{"formula": "IrAl (B2) structure at a richness in aluminum of 0.05", "xc": "PBE surface energies in the Wulff construction", "dominant facet fraction [%]": 99.9}